{"compound": "F-terminated α-Al2O3(0001) (15.3 F/nm²)", "system": "reaction Al* + TMEDA(g) → Al(TMEDA)* (TMEDA = tetramethylethylenediamine) at a top Al atom (originally bonded to 3 O and 3 F), 1.37 nm² cell", "method": "HSE06-D3(BJ)//r2SCAN+rVV10", "remark": "not checked against measurements; a state may be metastable", "reaction energy for uptake of the ligand [eV]": -0.35}
{"compound": "α-AlF3(01-12) at its fivefold-coordinated site", "system": "reaction Al(CO)* + CO(g) → Al(CO)2* at a top Al atom (originally bonded to 5 F), 1.92 nm² cell", "method": "RPBE//r2SCAN+rVV10", "remark": "not checked against measurements; a state may be metastable", "reaction energy for uptake of the ligand [eV]": 2.41}